Cl substituting for Al at the Σ5 (210)[001] symmetric tilt grain boundary in RuAl with the CsCl structure, solute replacing Al at 1.0 Å from the GB plane, coverage of 1 atom per 1.19 nm²; r²SCAN (remark: not checked against measurements); segregation energy from a substitutional site in bulk RuAl (negative if bound): -1.14 eV